Al(CH₃)₃_ad → Al(CH₃)₂_ad + CH₃_ad on F-precovered RuAl(100) (Al-term., 14.9 F_ad/nm²) (periodic surface cell of 1.07 square nanometres) was studied in harmonic transition-state theory on rev-vdW-DF2 (remark: this method missed its lab check on clean surfaces' barriers; the surface itself rearranges), where its log₁₀ of the forward rate constant kf (s⁻¹) at 200 °C equals 5.3, its log₁₀ of the forward rate constant kf (s⁻¹) at 300 °C equals 6.3, its log₁₀ of the forward rate constant kf (s⁻¹) at 400 °C equals 7.0 and its base-10 logarithm of the per-site reverse rate constant in s⁻¹ at 300 °C and unit coverages equals 3.0.
the reaction N2H4* → 2 NH2* on Ru(10-15) precovered with 1.8 PhEt per nm² (1.69 nm² cell, PhEt: ethylbenzene) was studied in harmonic transition-state theory on RPBE//rev-vdW-DF2, where its log₁₀ of the forward rate constant kf (s⁻¹) at 200 °C equals 7.4, its log₁₀ of the forward rate constant kf (s⁻¹) at 300 °C equals 8.4, its log₁₀ of the forward rate constant kf (s⁻¹) at 400 °C equals 9.2 and its base-10 logarithm of the per-site reverse rate constant in s⁻¹ at 300 °C and unit coverages equals -14.3.